DFT results

formula  space group  theory  result
monoclinic Ta6C5  C2/m, No. 12  r2SCAN+SOC  cell volume per atom 11.9 A^3/atom
Pb2GeSi7  R3m  PBEsol  elastic constant C33 135.4 GPa; elastic constant C44 35.52 GPa; Voigt-Reuss-Hill Poisson ratio ν_VRH 0.271; longitudinal sound velocity vl (polycrystalline) 4.864 km s⁻¹; polycrystalline transverse sound velocity 2.728 km s⁻¹; elastic-constant Debye temperature TD 314.9 K